DFT results

- ferroelectric orthorhombic HfO2, point defect Mg_Hf, spin state with total moment 1 μB for defect charge +1 and 0 μB for defect charge 0, metastable form of the defect at charge 0: DFT-HSE06 (remark: the same atoms are lower as another defect; from an extrapolated curve; such values missed their lab check) Franck–Condon shift d_FC in charge state +1, from the geometry of charge state 0 1.20 eV, Huang–Rhys factor S for relaxation in charge state +1 from the geometry of charge state 0 34